{"compound": "amorphous In-Ga-Zn oxide (In:Ga:Zn = 5:1:3)", "system": "O atom (bonded to 3 In; 3.08 Å from the defect) at an O vacancy holding two H (charge +2; as one H on metal and a hydroxyl; the missing O was bonded to 2 In and 2 Zn; nearest metals In at 1.9 Å, Zn at 2.1 Å, Zn at 2.2 Å, In at 2.6 Å and Zn at 3.7 Å)", "method": "r2SCAN", "remark": "not checked against measurements; a learned potential made the glass; without the cell's charged background, about 0.2 eV higher per unit of positive charge; with the core hole its sign may differ", "initial-state O 1s binding-energy shift (relative to its element's mean in the defect-free film) [eV]": -0.28, "initial-state O 1s binding-energy shift (relative to the same atom without the defect) [eV]": 0.07}
{"compound": "amorphous In-Ga-Zn oxide (In:Ga:Zn = 2:1:3)", "system": "O atom (bonded to 4 In; 3.23 Å from the defect) at an O vacancy (charge +2; the missing O was bonded to 3 In and 1 Ga; nearest metals In at 2.2 Å, In at 2.3 Å, In at 2.5 Å, Ga at 2.6 Å and Ga at 3.1 Å)", "method": "r2SCAN", "remark": "not checked against measurements; a learned potential made the glass; without the cell's charged background, about 0.2 eV higher per unit of positive charge; with the core hole its sign may differ", "initial-state O 1s binding-energy shift (relative to its element's mean in the defect-free film) [eV]": 0.15, "initial-state O 1s binding-energy shift (relative to the same atom without the defect) [eV]": -0.09}
{"compound": "amorphous phase of In-Ga-Zn-O with 3:2:1 cation stoichiometry", "system": "O atom (bonded to 3 In and 1 Zn; 3.46 Å from the defect) at an O vacancy (charge 0; the missing O was bonded to 2 In, 1 Ga and 1 Zn; nearest metals Ga at 1.5 Å, In at 2.1 Å, In at 2.6 Å, Zn at 2.9 Å and Zn at 3.0 Å)", "method": "r2SCAN", "remark": "not checked against measurements; a learned potential made the glass; with the core hole its sign may differ", "initial-state O 1s binding-energy shift (relative to its element's mean in the defect-free film) [eV]": -0.15, "initial-state O 1s binding-energy shift (relative to the same atom without the defect) [eV]": -0.21}
{"compound": "amorphous In-Ga oxide (In:Ga = 1:5)", "system": "O atom (bonded to 1 In and 2 Ga; 3.10 Å from the defect) at an O vacancy holding one H (charge -1; as H on metal; the missing O was bonded to 1 In and 2 Ga; nearest metals Ga at 1.4 Å, Ga at 1.6 Å, In at 2.4 Å, Ga at 2.9 Å and Ga at 3.4 Å)", "method": "r2SCAN", "remark": "not checked against measurements; a learned potential made the glass; metals trap two of the electrons, and in HSE06 such forms are almost never as stable as charge +1; without the cell's charged background, about 0.2 eV higher per unit of positive charge; with the core hole its sign may differ", "initial-state O 1s binding-energy shift (relative to its element's mean in the defect-free film) [eV]": 0.41, "initial-state O 1s binding-energy shift (relative to the same atom without the defect) [eV]": 0.05}
{"compound": "InGaZnO4 quenched into the amorphous state at 270 K ps⁻¹", "system": "O atom (bonded to 2 In and 2 Zn; 3.50 Å from the defect) at an O vacancy with one H 4.6 Å away (charge +1; as H on metal; the missing O was bonded to 1 In and 3 Zn; the metals nearest to the vacant site are Zn at 1.9 Å, Zn at 2.3 Å, In at 2.6 Å, Zn at 2.9 Å and Ga at 3.2 Å)", "method": "r2SCAN", "remark": "not checked against measurements; a learned potential made the glass; includes a lasting rearrangement of the glass; without the cell's charged background, about 0.2 eV higher per unit of positive charge; with the core hole its sign may differ", "initial-state O 1s binding-energy shift (relative to its element's mean in the defect-free film) [eV]": -0.81, "initial-state O 1s binding-energy shift (relative to the same atom without the defect) [eV]": -0.28}
{"compound": "amorphous gallium zinc oxide with an atomic Ga:Zn ratio of 1:1", "system": "O atom (neighbours Ga at 1.86 Å (which has 4 O), Ga at 1.98 Å (5 O), Zn at 2.01 Å (4 O), Zn at 2.18 Å (5 O); 3.94 Å from the defect) at interstitial H (charge -1; as H on metal; nearest metals Zn at 1.6 Å, Zn at 1.7 Å, Ga at 3.2 Å, Ga at 3.2 Å and Ga at 3.5 Å)", "method": "r2SCAN", "remark": "not checked against measurements; a learned potential made the glass; usually not the lowest form at this charge; includes a lasting rearrangement of the glass; without the cell's charged background, about 0.2 eV higher per unit of positive charge; with the core hole its sign may differ", "initial-state O 1s binding-energy shift (relative to its element's mean in the defect-free film) [eV]": 0.01, "initial-state O 1s binding-energy shift (relative to the same atom without the defect) [eV]": -0.35}
{"compound": "amorphous phase of In-Ga-Zn-O with 2:1:1 cation stoichiometry", "system": "O atom (bonded to 4 In; 3.38 Å from the defect) at interstitial H (charge +1; as a hydroxyl; nearest metals Zn at 2.5 Å, In at 2.5 Å, Ga at 2.7 Å, In at 2.7 Å and In at 2.9 Å)", "method": "r2SCAN", "remark": "not checked against measurements; a learned potential made the glass; includes a lasting rearrangement of the glass; without the cell's charged background, about 0.2 eV higher per unit of positive charge; with the core hole its sign may differ", "initial-state O 1s binding-energy shift (relative to its element's mean in the defect-free film) [eV]": 0.10, "initial-state O 1s binding-energy shift (relative to the same atom without the defect) [eV]": 0.14}
{"compound": "amorphous In-Ga-Zn oxide (In:Ga:Zn = 5:1:6)", "system": "O atom (bonded to 2 In and 1 Zn; to 3 In and 1 Zn without the defect; 2.89 Å from the defect) at an O vacancy holding one H (charge -1; as H on metal; the missing O was bonded to 1 In and 2 Zn; nearest metals Zn at 1.9 Å, Zn at 2.0 Å, In at 2.4 Å, In at 2.7 Å and Zn at 2.8 Å)", "method": "r2SCAN", "remark": "not checked against measurements; a learned potential made the glass; metals trap two of the electrons, and in HSE06 such forms are almost never as stable as charge +1; without the cell's charged background, about 0.2 eV higher per unit of positive charge; with the core hole its sign may differ", "initial-state O 1s binding-energy shift (relative to its element's mean in the defect-free film) [eV]": 0.18, "initial-state O 1s binding-energy shift (relative to the same atom without the defect) [eV]": 0.10}
{"compound": "amorphous indium zinc oxide with an atomic In:Zn ratio of 2:1", "system": "O atom (bonded to 2 In and 2 Zn; 3.97 Å from the defect) at interstitial H (charge -1; as H on metal; nearest metals Zn at 2.0 Å, In at 2.0 Å, Zn at 2.0 Å, Zn at 2.3 Å and Zn at 3.1 Å)", "method": "r2SCAN", "remark": "not checked against measurements; a learned potential made the glass; it may ionize in a larger cell; usually not the lowest form at this charge; without the cell's charged background, about 0.2 eV higher per unit of positive charge; with the core hole its sign may differ", "initial-state O 1s binding-energy shift (relative to its element's mean in the defect-free film) [eV]": -0.12, "initial-state O 1s binding-energy shift (relative to the same atom without the defect) [eV]": -0.06}
{"compound": "amorphous phase of In-Ga-Zn-O with 3:1:2 cation stoichiometry", "system": "O atom (bonded to 2 In and 2 Ga; 3.00 Å from the defect) at an O vacancy (charge 0; the missing O was bonded to 3 In and 1 Ga; nearest metals In at 1.5 Å, Ga at 1.8 Å, In at 2.3 Å, In at 2.4 Å and Zn at 3.0 Å)", "method": "r2SCAN", "remark": "not checked against measurements; a learned potential made the glass; it may ionize in a larger cell; with the core hole its sign may differ", "initial-state O 1s binding-energy shift (relative to its element's mean in the defect-free film) [eV]": 0.17, "initial-state O 1s binding-energy shift (relative to the same atom without the defect) [eV]": 0.07}
{"compound": "amorphous gallium zinc oxide with an atomic Ga:Zn ratio of 5:1", "system": "O atom (bonded to 3 Ga; 3.07 Å from the defect) at an O vacancy (charge 0; the missing O was bonded to 3 Ga; nearest metals Ga at 1.5 Å, Ga at 1.6 Å, Ga at 2.2 Å, Ga at 3.1 Å and Zn at 3.5 Å)", "method": "r2SCAN", "remark": "not checked against measurements; a learned potential made the glass; with the core hole its sign may differ", "initial-state O 1s binding-energy shift (relative to its element's mean in the defect-free film) [eV]": -0.52, "initial-state O 1s binding-energy shift (relative to the same atom without the defect) [eV]": -0.35}
{"compound": "amorphous phase of In-Ga-Zn-O with 2:1:2 cation stoichiometry", "system": "O atom (bonded to 2 In, 1 Ga and 1 Zn; to 1 In, 1 Ga and 1 Zn without the defect; 2.75 Å from the defect) at interstitial H (charge -1; as H on metal; nearest metals In at 1.8 Å, In at 2.0 Å, Zn at 2.4 Å, Zn at 2.7 Å and In at 3.2 Å)", "method": "r2SCAN", "remark": "not checked against measurements; a learned potential made the glass; usually not the lowest form at this charge; without the cell's charged background, about 0.2 eV higher per unit of positive charge; with the core hole its sign may differ", "initial-state O 1s binding-energy shift (relative to its element's mean in the defect-free film) [eV]": -0.24, "initial-state O 1s binding-energy shift (relative to the same atom without the defect) [eV]": 0.14}
{"compound": "a-In2O3", "system": "O atom (bonded to 3 In; 3.04 Å from the defect) at an O vacancy holding two H (charge 0; as two H on metals; the missing O was bonded to 3 In; nearest metals In at 2.2 Å, In at 2.3 Å, In at 2.4 Å, In at 3.2 Å and In at 3.2 Å)", "method": "r2SCAN", "remark": "not checked against measurements; a learned potential made the glass; with the core hole its sign may differ", "initial-state O 1s binding-energy shift (relative to its element's mean in the defect-free film) [eV]": -0.85, "initial-state O 1s binding-energy shift (relative to the same atom without the defect) [eV]": -0.22}
{"compound": "amorphous In-Ga-Zn oxide (In:Ga:Zn = 10:1:1)", "system": "O atom (bonded to 4 In; 3.93 Å from the defect) at an O vacancy with one H 3.1 Å away (charge -1; as H on metal; the missing O was bonded to 4 In; the metals nearest to the vacant site are In at 1.7 Å, In at 1.9 Å, In at 2.2 Å, In at 3.1 Å and In at 3.7 Å)", "method": "r2SCAN", "remark": "not checked against measurements; a learned potential made the glass; it may ionize in a larger cell; metals trap two of the electrons, and in HSE06 such forms are almost never as stable as charge +1; without the cell's charged background, about 0.2 eV higher per unit of positive charge; with the core hole its sign may differ", "initial-state O 1s binding-energy shift (relative to its element's mean in the defect-free film) [eV]": 0.64, "initial-state O 1s binding-energy shift (relative to the same atom without the defect) [eV]": 0.17}
{"compound": "amorphous indium gallium oxide with an atomic In:Ga ratio of 3:1", "system": "O atom (bonded to 4 In; 2.91 Å from the defect) at interstitial H (charge +1; as a hydroxyl; nearest metals In at 2.4 Å, In at 2.4 Å, In at 2.8 Å, In at 2.9 Å and In at 2.9 Å)", "method": "r2SCAN", "remark": "not checked against measurements; a learned potential made the glass; without the cell's charged background, about 0.2 eV higher per unit of positive charge; with the core hole its sign may differ", "initial-state O 1s binding-energy shift (relative to its element's mean in the defect-free film) [eV]": 0.34, "initial-state O 1s binding-energy shift (relative to the same atom without the defect) [eV]": 0.20}
{"compound": "amorphous phase of In-Ga-Zn-O with 1:3:2 cation stoichiometry", "system": "O atom (bonded to 3 Ga; 3.00 Å from the defect) at an O vacancy holding one H (charge +1; as H on metal; the missing O was bonded to 2 Ga and 1 Zn; nearest metals Ga at 1.8 Å, Ga at 1.9 Å, Zn at 2.2 Å, Ga at 2.9 Å and Zn at 3.4 Å)", "method": "r2SCAN", "remark": "not checked against measurements; a learned potential made the glass; without the cell's charged background, about 0.2 eV higher per unit of positive charge; with the core hole its sign may differ", "initial-state O 1s binding-energy shift (relative to its element's mean in the defect-free film) [eV]": 0.73, "initial-state O 1s binding-energy shift (relative to the same atom without the defect) [eV]": 0.11}
{"compound": "amorphous phase of In-Ga-Zn-O with 2:3:1 cation stoichiometry", "system": "O atom (bonded to 1 In and 2 Ga; 2.94 Å from the defect) at an O vacancy holding one H (charge -1; as H on metal; the missing O was bonded to 3 In; nearest metals In at 1.8 Å, In at 2.3 Å, In at 2.5 Å, Zn at 2.9 Å and Ga at 3.0 Å)", "method": "r2SCAN", "remark": "not checked against measurements; a learned potential made the glass; metals trap two of the electrons, and in HSE06 such forms are almost never as stable as charge +1; without the cell's charged background, about 0.2 eV higher per unit of positive charge; with the core hole its sign may differ", "initial-state O 1s binding-energy shift (relative to its element's mean in the defect-free film) [eV]": 0.23, "initial-state O 1s binding-energy shift (relative to the same atom without the defect) [eV]": 0.37}
{"compound": "amorphous In-Ga-Zn oxide (In:Ga:Zn = 1:2:1)", "system": "O atom (bonded to 2 In and 1 Ga; 2.54 Å from the defect) at an O vacancy (charge +2; the missing O was bonded to 1 In and 2 Ga; nearest metals In at 2.4 Å, Ga at 2.4 Å, Zn at 2.7 Å, Zn at 2.8 Å and Zn at 3.0 Å)", "method": "r2SCAN", "remark": "not checked against measurements; a learned potential made the glass; without the cell's charged background, about 0.2 eV higher per unit of positive charge; with the core hole its sign may differ", "initial-state O 1s binding-energy shift (relative to its element's mean in the defect-free film) [eV]": -0.04, "initial-state O 1s binding-energy shift (relative to the same atom without the defect) [eV]": 0.21}
{"compound": "amorphous In-Ga-Zn oxide (In:Ga:Zn = 4:1:1)", "system": "O atom (bonded to 1 In, 1 Ga and 1 Zn; 2.75 Å from the defect) at an O vacancy holding one H (charge -1; as H on metal; the missing O was bonded to 2 In, 1 Ga and 1 Zn; nearest metals Zn at 2.0 Å, In at 2.2 Å, In at 2.3 Å, Ga at 2.5 Å and Ga at 3.3 Å)", "method": "r2SCAN", "remark": "not checked against measurements; a learned potential made the glass; it may ionize in a larger cell; metals trap two of the electrons, and in HSE06 such forms are almost never as stable as charge +1; without the cell's charged background, about 0.2 eV higher per unit of positive charge; with the core hole its sign may differ", "initial-state O 1s binding-energy shift (relative to its element's mean in the defect-free film) [eV]": 0.08, "initial-state O 1s binding-energy shift (relative to the same atom without the defect) [eV]": 0.22}
{"compound": "amorphous In-Ga oxide (In:Ga = 2:1)", "system": "O atom (bonded to 3 In; 2.82 Å from the defect) at interstitial H (charge -1; as H on metal; nearest metals Ga at 1.7 Å, In at 1.9 Å, In at 2.9 Å, In at 3.2 Å and Ga at 3.6 Å)", "method": "r2SCAN", "remark": "not checked against measurements; a learned potential made the glass; usually not the lowest form at this charge; without the cell's charged background, about 0.2 eV higher per unit of positive charge; with the core hole its sign may differ", "initial-state O 1s binding-energy shift (relative to its element's mean in the defect-free film) [eV]": -0.05, "initial-state O 1s binding-energy shift (relative to the same atom without the defect) [eV]": 0.06}
{"compound": "amorphous In-Ga-Zn oxide (In:Ga:Zn = 3:1:1)", "system": "O atom (bonded to 3 In; 2.87 Å from the defect) at interstitial H (charge +1; as a hydroxyl; nearest metals In at 2.4 Å, Zn at 2.5 Å, Zn at 2.6 Å, In at 2.6 Å and In at 2.6 Å)", "method": "r2SCAN", "remark": "not checked against measurements; a learned potential made the glass; without the cell's charged background, about 0.2 eV higher per unit of positive charge; with the core hole its sign may differ", "initial-state O 1s binding-energy shift (relative to its element's mean in the defect-free film) [eV]": -0.61, "initial-state O 1s binding-energy shift (relative to the same atom without the defect) [eV]": 0.13}
{"compound": "amorphous phase of In-Ga-Zn-O with 1:4:1 cation stoichiometry", "system": "O atom (bonded to 3 Ga; 2.48 Å from the defect) at interstitial H (charge +1; as a hydroxyl; nearest metals Zn at 2.4 Å, Ga at 2.5 Å, Ga at 2.5 Å, In at 2.7 Å and In at 2.8 Å)", "method": "r2SCAN", "remark": "not checked against measurements; a learned potential made the glass; without the cell's charged background, about 0.2 eV higher per unit of positive charge; with the core hole its sign may differ", "initial-state O 1s binding-energy shift (relative to its element's mean in the defect-free film) [eV]": 0.16, "initial-state O 1s binding-energy shift (relative to the same atom without the defect) [eV]": 0.11}
{"compound": "amorphous indium zinc oxide with an atomic In:Zn ratio of 1:2", "system": "O atom (bonded to 1 In and 3 Zn; 2.54 Å from the defect) at interstitial H (charge -1; as a hydroxyl; nearest metals Zn at 2.4 Å, In at 2.5 Å, Zn at 2.6 Å, In at 2.7 Å and Zn at 2.7 Å)", "method": "r2SCAN", "remark": "not checked against measurements; a learned potential made the glass; it may ionize in a larger cell; metals trap two of the electrons, and in HSE06 such forms are almost never as stable as charge +1; without the cell's charged background, about 0.2 eV higher per unit of positive charge; with the core hole its sign may differ", "initial-state O 1s binding-energy shift (relative to its element's mean in the defect-free film) [eV]": 0.15, "initial-state O 1s binding-energy shift (relative to the same atom without the defect) [eV]": -0.08}
{"compound": "amorphous In-Ga oxide (In:Ga = 1:2)", "system": "O atom (bonded to 1 In and 2 Ga; 3.76 Å from the defect) at an O vacancy (charge 0; the missing O was bonded to 2 In and 1 Ga; nearest metals Ga at 1.6 Å, In at 1.7 Å, In at 2.7 Å, In at 2.9 Å and Ga at 3.4 Å)", "method": "r2SCAN", "remark": "not checked against measurements; a learned potential made the glass; with the core hole its sign may differ", "initial-state O 1s binding-energy shift (relative to its element's mean in the defect-free film) [eV]": -0.15, "initial-state O 1s binding-energy shift (relative to the same atom without the defect) [eV]": 0.05}
{"compound": "amorphous gallium zinc oxide with an atomic Ga:Zn ratio of 1:5", "system": "O atom (bonded to 4 Zn; 3.10 Å from the defect) at an O vacancy holding two H (charge 0; as two H on metals; the missing O was bonded to 2 Ga and 1 Zn; nearest metals Ga at 1.8 Å, Zn at 2.0 Å, Ga at 2.8 Å, Zn at 3.2 Å and Zn at 3.3 Å)", "method": "r2SCAN", "remark": "not checked against measurements; a learned potential made the glass; includes a lasting rearrangement of the glass; with the core hole its sign may differ", "initial-state O 1s binding-energy shift (relative to its element's mean in the defect-free film) [eV]": 0.23, "initial-state O 1s binding-energy shift (relative to the same atom without the defect) [eV]": -0.06}
{"compound": "amorphous phase of In-Ga-Zn-O with 1:3:6 cation stoichiometry", "system": "O atom (bonded to 1 In, 2 Ga and 1 Zn; 3.32 Å from the defect) at an O vacancy (charge 0; the missing O was bonded to 2 Ga and 2 Zn; nearest metals Ga at 1.5 Å, Zn at 1.6 Å, Zn at 2.3 Å, Ga at 2.7 Å and Ga at 3.5 Å)", "method": "r2SCAN", "remark": "not checked against measurements; a learned potential made the glass; with the core hole its sign may differ", "initial-state O 1s binding-energy shift (relative to its element's mean in the defect-free film) [eV]": 0.85, "initial-state O 1s binding-energy shift (relative to the same atom without the defect) [eV]": -0.05}
{"compound": "amorphous indium zinc oxide with an atomic In:Zn ratio of 1:5", "system": "O atom (bonded to 4 Zn; 3.15 Å from the defect) at an O vacancy holding two H (charge +2; as one H on metal and a hydroxyl; the missing O was bonded to 2 In and 2 Zn; nearest metals Zn at 1.9 Å, Zn at 1.9 Å, In at 2.6 Å, In at 2.9 Å and Zn at 3.3 Å)", "method": "r2SCAN", "remark": "not checked against measurements; a learned potential made the glass; without the cell's charged background, about 0.2 eV higher per unit of positive charge; with the core hole its sign may differ", "initial-state O 1s binding-energy shift (relative to its element's mean in the defect-free film) [eV]": -0.17, "initial-state O 1s binding-energy shift (relative to the same atom without the defect) [eV]": -0.20}
{"compound": "amorphous In-Ga oxide (In:Ga = 1:1)", "system": "O atom (bonded to 2 In and 1 Ga; 3.28 Å from the defect) at an O vacancy (charge +2; the missing O was bonded to 3 In and 1 Ga; nearest metals In at 2.0 Å, In at 2.1 Å, Ga at 2.3 Å, In at 2.5 Å and Ga at 3.3 Å)", "method": "r2SCAN", "remark": "not checked against measurements; a learned potential made the glass; without the cell's charged background, about 0.2 eV higher per unit of positive charge; with the core hole its sign may differ", "initial-state O 1s binding-energy shift (relative to its element's mean in the defect-free film) [eV]": -0.64, "initial-state O 1s binding-energy shift (relative to the same atom without the defect) [eV]": 0.10}
{"compound": "amorphous gallium zinc oxide with an atomic Ga:Zn ratio of 1:2", "system": "O atom (bonded to 1 Ga and 2 Zn; 2.42 Å from the defect) at interstitial H (charge +1; as a hydroxyl; nearest metals Zn at 2.4 Å, Zn at 2.5 Å, Zn at 2.6 Å, Zn at 3.2 Å and Zn at 3.2 Å)", "method": "r2SCAN", "remark": "not checked against measurements; a learned potential made the glass; without the cell's charged background, about 0.2 eV higher per unit of positive charge; with the core hole its sign may differ", "initial-state O 1s binding-energy shift (relative to its element's mean in the defect-free film) [eV]": -0.46, "initial-state O 1s binding-energy shift (relative to the same atom without the defect) [eV]": 0.09}
{"compound": "amorphous gallium zinc oxide with an atomic Ga:Zn ratio of 2:1", "system": "O atom (bonded to 2 Ga and 2 Zn; to 1 Ga and 2 Zn without the defect; 2.59 Å from the defect) at interstitial H (charge -1; as a hydroxyl; nearest metals Ga at 2.4 Å, Ga at 2.4 Å, Ga at 2.7 Å, Zn at 2.8 Å and Ga at 3.1 Å)", "method": "r2SCAN", "remark": "not checked against measurements; a learned potential made the glass; metals trap two of the electrons; includes a lasting rearrangement of the glass; without the cell's charged background, about 0.2 eV higher per unit of positive charge; with the core hole its sign may differ", "initial-state O 1s binding-energy shift (relative to its element's mean in the defect-free film) [eV]": -0.41, "initial-state O 1s binding-energy shift (relative to the same atom without the defect) [eV]": 0.33}
{"compound": "amorphous indium zinc oxide with an atomic In:Zn ratio of 1:1", "system": "O atom (bonded to 2 In and 2 Zn; 3.23 Å from the defect) at an O vacancy (charge +2; the missing O was bonded to 2 In and 2 Zn; nearest metals In at 2.2 Å, Zn at 2.3 Å, Zn at 2.5 Å, In at 2.7 Å and Zn at 2.9 Å)", "method": "r2SCAN", "remark": "not checked against measurements; a learned potential made the glass; includes a lasting rearrangement of the glass; without the cell's charged background, about 0.2 eV higher per unit of positive charge; with the core hole its sign may differ", "initial-state O 1s binding-energy shift (relative to its element's mean in the defect-free film) [eV]": 0.49, "initial-state O 1s binding-energy shift (relative to the same atom without the defect) [eV]": 0.10}
{"compound": "amorphous indium zinc oxide with an atomic In:Zn ratio of 5:1", "system": "O atom (bonded to 3 In; to 4 In without the defect; 2.99 Å from the defect) at two interstitial H from a split H2 (charge 0; as one H on metal and a hydroxyl; the metals nearest to either H are In at 1.8 Å, Zn at 2.3 Å, In at 2.6 Å, In at 2.8 Å and In at 3.2 Å)", "method": "r2SCAN", "remark": "not checked against measurements; a learned potential made the glass; with the core hole its sign may differ", "initial-state O 1s binding-energy shift (relative to its element's mean in the defect-free film) [eV]": -0.39, "initial-state O 1s binding-energy shift (relative to the same atom without the defect) [eV]": -0.09}